DFT results

Within DFT (r2SCAN), lanthanum carbide (C2/c) is found to have a wavelength (dip in reflectance) of 440 nm and a reflectance (dip in reflectance) of 6 %.